Calculated properties

Q: What does HSE06 give for the (110) surface of TiMoSn (I4/mmm) (6.7 Å film)?
A: The work function is 4.51 eV.